First-principles data

formula & space group & system & functional & remark & computed bandgap [eV] & observed \\
\hline
LaRh4Sn6 & I-42m & (001) surface, 14.4 Å film & HSEsol & - & 0.0 & - \\
PbSbO2I & - & (110) film, about 11 Å thick (on the ordered crystal's own axes), with Br for the outermost I & HSE06 & - & 3.3 & - \\
BHf & Cmcm, #63 & - & HSE06 & - & 0.0 & BHf (cubic, Fm-3m): band gap = 0 eV (a metal, no gap) \\
Ge2SeTe & Pmc21 & sheet, 3 layers & GW (G0W0 from r2SCAN) & doubtful: the cells may differ in a second way, such as a distortion that only some of them made, so their differences needn't come from the stated change & 0.6 & - \\